{"compound": "planar-constrained hexagonal h-AlN with 6.25% of the cations replaced by Mg and 2.08% by W", "system": "relaxed lattice parameters and positions (zero stress), one Al44Mg3WN48 SQS, no configurational averaging", "method": "r2SCAN+rVV10", "ECN(Al)": 4.7, "average bond length l_av of Al [Å]": 1.947, "ECN(Mg)": 4.8, "average bond length l_av of Mg [Å]": 2.063, "ECN(W)": 4.7, "average bond length l_av of W [Å]": 1.934}